With r2SCAN+rVV10, we obtain for BiMn$_2$Na$_3$O$_6$ [#12] a maximum spin magnetic moment on a single atom of 3.652 μ_B.
Calculations on FeInB$_2$O$_6$ [#148] (spin spiral, turn angle 120°) with LDA+U yield a maximum spin magnetic moment on a single atom of 3.958 μ_B and an energy difference E − E(ferromagnetic start) of -15.61 meV per Fe atom.
Calculations on Fe (elemental iron) [#225] (+0.5% strain applied along the [111] axis) with PBEsol+SOC (remark: doubtful) yield a maximum spin magnetic moment on a single atom of 0.422 μ_B. Experiment gives unstrained Fe (γ, Fm-3m) an ordered moment of 0.7 μB (for Fe, neutron diffraction).
Calculations on Ga$_2$Rh$_3$Mn [#164] (udud magnetic order) with r2SCAN yield a maximum spin magnetic moment on a single atom of 3.964 μ_B.
With HSE06, we obtain for FeAs (iron monoarsenide) [#109] a maximum spin magnetic moment on a single atom of 3.080 μ_B. Measurements on FeAs (MnP type, Pnma) find an ordered moment of 0.5 μB (for Fe, double helix magnetic order).
With vdW-DF-cx, we obtain for H4FeO2Cl2 [C2/m] (+1.5% uniaxial strain along [001]) a maximum spin magnetic moment on a single atom of 3.525 μ_B and a stress along the uniaxial loading direction (positive for tension) of 0.634 GPa.
Calculations on NiCr$_4$InSe$_8$ [#216] with HSE06 (remark: doubtful) yield a maximum spin magnetic moment on a single atom of 3.171 μ_B.
Calculations on Pb2MnO3 [P-3m1] with PBEsol yield a maximum spin magnetic moment on a single atom of 3.275 μ_B.